Relaxed structures from a DFT study of Ni(acac)2 adsorbed on Al-terminated Ni2Al3(10-11)

They can include metastable forms and reference structures, such as a clean host or a free molecule. Learned potentials proposed many of the starting structures, and made any amorphous part.

A slab (Al96C10H14Ni49O4), relaxed in rev-vdW-DF2 with the first 80 atoms held:
173
Lattice="14.4624 0 0 -5.5086 13.3723 0 0 0 27.5" pbc="T T F"
Al 3.022 0.398 6
Al 11.372 2.069 6
Al 5.26 3.741 6
Al -0.852 5.412 6
Al 7.498 7.084 6
Al 1.386 8.755 6
Al 9.737 10.427 6
Al 3.625 12.099 6
Al 5.679 1.039 6.108
Al 8.526 1.554 6.054
Al -0.432 2.711 6.108
Al 2.414 3.226 6.054
Al 7.918 4.382 6.108
Al 10.764 4.897 6.054
Al 1.806 6.054 6.108
Al 4.652 6.569 6.054
Al 10.156 7.725 6.108
Al -1.46 8.24 6.054
Al 4.044 9.397 6.108
Al 6.891 9.912 6.054
Al -2.068 11.068 6.108
Al 0.779 11.583 6.054
Al 6.283 12.74 6.108
Al -5.333 13.255 6.054
Ni 1.365 1.507 7.418
Ni 9.716 3.178 7.418
Ni 3.604 4.85 7.418
Ni -2.508 6.521 7.418
Ni 5.842 8.193 7.418
Ni -0.27 9.864 7.418
Ni 8.081 11.536 7.418
Ni 1.969 13.207 7.418
Ni 10.133 0.478 7.528
Ni 4.022 2.149 7.528
Ni 12.372 3.821 7.528
Ni 6.26 5.492 7.528
Ni 0.148 7.164 7.528
Ni 8.498 8.835 7.528
Ni 2.386 10.507 7.528
Ni -3.725 12.178 7.528
Al 5.819 0.945 8.839
Al -0.292 2.617 8.839
Al 8.058 4.288 8.839
Al 1.946 5.96 8.839
Al 10.296 7.631 8.839
Al 4.184 9.303 8.839
Al -1.928 10.974 8.839
Al 6.423 12.646 8.839
Al 2.973 0.43 8.892
Al 8.477 1.587 8.946
Al 11.324 2.102 8.892
Al 2.365 3.258 8.946
Al 5.212 3.773 8.892
Al 10.716 4.929 8.946
Al -0.9 5.445 8.892
Al 4.604 6.601 8.946
Al 7.45 7.116 8.892
Al -1.508 8.273 8.946
Al 1.338 8.788 8.892
Al 6.843 9.944 8.946
Al 9.689 10.459 8.892
Al 0.73 11.616 8.946
Al 3.577 12.131 8.892
Al -5.381 13.287 8.946
Ni 10.275 0.383 10.257
Ni 4.163 2.054 10.257
Ni 12.514 3.726 10.257
Ni 6.402 5.397 10.257
Ni 0.29 7.069 10.257
Ni 8.64 8.74 10.257
Ni 2.529 10.412 10.257
Ni -3.583 12.083 10.257
Ni 12.932 1.025 10.366
Ni 6.82 2.696 10.366
Ni 0.708 4.368 10.366
Ni 9.058 6.04 10.366
Ni 2.946 7.711 10.366
Ni -3.166 9.383 10.366
Ni 5.185 11.054 10.366
Ni -0.927 12.726 10.366
Al 2.484 3.169 11.633
Al 4.736 6.509 11.645
Al -1.384 8.195 11.63
Al 2.938 0.465 11.747
Al 5.805 0.957 11.701
Al 8.608 1.489 11.697
Al 11.26 2.124 11.732
Al -0.323 2.648 11.744
Al 8.027 4.3 11.707
Al 10.852 4.829 11.661
Al 1.921 5.965 11.71
Al 7.41 7.15 11.749
Al 10.278 7.651 11.704
Al 4.153 9.332 11.729
Al 6.982 9.888 11.675
Al -1.969 10.991 11.727
Al 0.87 11.522 11.664
Al -5.236 13.181 11.679
Al 5.16 3.799 11.775
Al -0.938 5.485 11.755
Al 1.301 8.807 11.776
Al 9.653 10.476 11.793
Al 3.53 12.167 11.785
Al 6.378 12.7 11.776
Ni 9.211 5.932 13.119
Ni -0.784 12.619 13.115
Ni 13.156 0.936 13.186
Ni 1.301 1.523 13.247
Ni 6.953 2.602 13.186
Ni 0.892 4.233 13.24
Ni 3.11 7.585 13.175
Ni 5.786 8.231 13.246
Ni -2.965 9.239 13.223
Ni 5.324 11.001 13.221
Ni 9.614 3.227 13.255
Ni 3.502 4.916 13.285
Ni -2.601 6.57 13.257
Ni -0.345 9.912 13.27
Ni 8.012 11.616 13.256
Ni 1.879 13.272 13.299
Al 2.979 0.281 14.438
Al 11.504 2.25 14.351
Al 2.764 2.962 14.352
Al -0.951 5.263 14.423
Al 1.622 6.174 14.431
Al 4.893 6.418 14.433
Al -1.075 7.97 14.374
Al 5.545 1.089 14.451
Al 5.295 3.778 14.494
Al 7.897 4.424 14.483
Al 10.864 4.81 14.502
Al 7.526 7.055 14.453
Al 10.083 7.743 14.459
Al 1.495 8.887 14.48
Al 4.086 9.35 14.49
Al 7.104 9.729 14.471
Al 9.817 10.412 14.512
Al -2.069 11.074 14.52
Al 0.86 11.525 14.501
Al 3.491 11.918 14.526
Al 8.569 1.505 14.601
Al -0.318 2.66 14.634
Al -5.197 13.185 14.637
Al 6.325 12.767 14.659
O 11.017 0.891 15.472
Ni 8.103 11.294 15.825
C 9.719 0.837 16.187
O -0.045 2.426 16.406
O 6.237 12.017 16.458
O 9.026 13.038 16.522
C 3.982 12.757 16.574
C 5.029 11.893 16.959
H 10.024 2.771 17.135
H 3.041 12.594 17.112
H 1.838 4.189 17.193
C 9.833 1.723 17.42
C 0.722 2.386 17.441
H 5.227 9.809 17.414
C -4.834 13.275 17.661
C 4.819 10.727 17.871
H -3.928 11.372 17.929
H 8.894 1.694 17.993
C 1.216 3.699 17.966
C 1.061 1.179 18.072
H 10.658 1.383 18.074
H 0.364 4.374 18.145
H 3.76 10.578 18.116
C -4.57 12.067 18.499
H 8.946 11.534 18.691
H 5.382 10.9 18.804
H 1.808 3.592 18.882
H 1.63 1.246 18.999
H -4.093 12.313 19.455

A slab (Al96C10H14Ni49O4), relaxed in rev-vdW-DF2 with the first 80 atoms held:
173
Lattice="14.4624 0 0 -5.5086 13.3723 0 0 0 27.5" pbc="T T F"
Al 3.022 0.398 6
Al 11.372 2.069 6
Al 5.26 3.741 6
Al -0.852 5.412 6
Al 7.498 7.084 6
Al 1.386 8.755 6
Al 9.737 10.427 6
Al 3.625 12.099 6
Al 5.679 1.039 6.108
Al 8.526 1.554 6.054
Al -0.432 2.711 6.108
Al 2.414 3.226 6.054
Al 7.918 4.382 6.108
Al 10.764 4.897 6.054
Al 1.806 6.054 6.108
Al 4.652 6.569 6.054
Al 10.156 7.725 6.108
Al -1.46 8.24 6.054
Al 4.044 9.397 6.108
Al 6.891 9.912 6.054
Al -2.068 11.068 6.108
Al 0.779 11.583 6.054
Al 6.283 12.74 6.108
Al -5.333 13.255 6.054
Ni 1.365 1.507 7.418
Ni 9.716 3.178 7.418
Ni 3.604 4.85 7.418
Ni -2.508 6.521 7.418
Ni 5.842 8.193 7.418
Ni -0.27 9.864 7.418
Ni 8.081 11.536 7.418
Ni 1.969 13.207 7.418
Ni 10.133 0.478 7.528
Ni 4.022 2.149 7.528
Ni 12.372 3.821 7.528
Ni 6.26 5.492 7.528
Ni 0.148 7.164 7.528
Ni 8.498 8.835 7.528
Ni 2.386 10.507 7.528
Ni -3.725 12.178 7.528
Al 5.819 0.945 8.839
Al -0.292 2.617 8.839
Al 8.058 4.288 8.839
Al 1.946 5.96 8.839
Al 10.296 7.631 8.839
Al 4.184 9.303 8.839
Al -1.928 10.974 8.839
Al 6.423 12.646 8.839
Al 2.973 0.43 8.892
Al 8.477 1.587 8.946
Al 11.324 2.102 8.892
Al 2.365 3.258 8.946
Al 5.212 3.773 8.892
Al 10.716 4.929 8.946
Al -0.9 5.445 8.892
Al 4.604 6.601 8.946
Al 7.45 7.116 8.892
Al -1.508 8.273 8.946
Al 1.338 8.788 8.892
Al 6.843 9.944 8.946
Al 9.689 10.459 8.892
Al 0.73 11.616 8.946
Al 3.577 12.131 8.892
Al -5.381 13.287 8.946
Ni 10.275 0.383 10.257
Ni 4.163 2.054 10.257
Ni 12.514 3.726 10.257
Ni 6.402 5.397 10.257
Ni 0.29 7.069 10.257
Ni 8.64 8.74 10.257
Ni 2.529 10.412 10.257
Ni -3.583 12.083 10.257
Ni 12.932 1.025 10.366
Ni 6.82 2.696 10.366
Ni 0.708 4.368 10.366
Ni 9.058 6.04 10.366
Ni 2.946 7.711 10.366
Ni -3.166 9.383 10.366
Ni 5.185 11.054 10.366
Ni -0.927 12.726 10.366
Al 8.601 1.485 11.641
Al 10.842 4.855 11.646
Al 4.724 6.496 11.649
Al -1.376 8.191 11.64
Al 0.856 11.518 11.618
Al -5.252 13.21 11.643
Al 5.765 0.965 11.739
Al 11.25 2.147 11.729
Al -0.321 2.652 11.694
Al 2.51 3.179 11.678
Al 8.037 4.309 11.697
Al -0.942 5.486 11.747
Al 1.915 5.976 11.742
Al 10.261 7.657 11.731
Al 4.181 9.303 11.707
Al 6.991 9.867 11.654
Al -1.972 11.001 11.744
Al 6.387 12.667 11.739
Al 2.91 0.466 11.751
Al 5.177 3.793 11.807
Al 7.41 7.143 11.781
Al 1.328 8.794 11.767
Al 9.673 10.488 11.838
Al 3.544 12.14 11.764
Ni 6.969 2.571 13.141
Ni 13.039 0.973 13.157
Ni 1.27 1.638 13.178
Ni 9.593 3.255 13.247
Ni 0.858 4.251 13.216
Ni 9.236 5.913 13.241
Ni -2.598 6.568 13.233
Ni 3.15 7.572 13.213
Ni -2.972 9.302 13.241
Ni -0.282 9.863 13.213
Ni 5.372 10.936 13.186
Ni -0.764 12.571 13.194
Ni 1.919 13.245 13.242
Ni 3.497 4.845 13.314
Ni 5.756 8.232 13.313
Ni 8.039 11.585 13.301
Al 2.985 0.417 14.446
Al 8.691 1.446 14.447
Al 11.285 2.006 14.412
Al 7.736 4.427 14.434
Al 11.076 4.675 14.418
Al -0.831 5.437 14.432
Al 4.967 6.278 14.41
Al -1.224 8.062 14.422
Al 3.938 9.484 14.44
Al 7.15 9.761 14.446
Al 1.148 11.342 14.352
Al -5.251 13.273 14.389
Al 5.74 0.935 14.535
Al -0.5 2.728 14.534
Al 5.16 3.523 14.533
Al 1.782 6.055 14.511
Al 7.542 7.101 14.495
Al 10.145 7.757 14.503
Al 1.399 8.668 14.485
Al 3.72 12.17 14.468
Al 6.309 12.74 14.538
Al -1.821 10.964 14.586
Al 2.457 3.101 14.704
Al 9.795 10.41 14.657
O -3.879 12.931 15.508
Ni 4.188 1.806 15.967
C -3.879 11.613 16.218
O -0.2 2.501 16.3
O 2.519 3.072 16.587
C -2.43 11.33 16.579
H -2.286 10.329 17.012
O 3.746 0.209 17.118
H 8.658 12.013 17.16
C -1.558 12.325 17.165
H 0.582 12.354 17.258
C -4.765 11.776 17.445
C -0.295 2.88 17.531
H 12.195 3.672 17.546
C 2.162 3.211 17.832
H -0.125 10.777 17.751
C -0.259 11.866 17.783
H 12.29 1.964 17.985
H 9.678 10.836 18.018
C 12.792 2.937 18.116
H -4.387 12.585 18.097
C 0.839 3.198 18.287
H 3.992 4.144 18.432
H 3.863 2.425 18.847
C 3.297 3.371 18.797
H -0.218 12.21 18.828
H 12.796 3.213 19.177
H 0.685 3.415 19.344
H 2.952 3.627 19.806
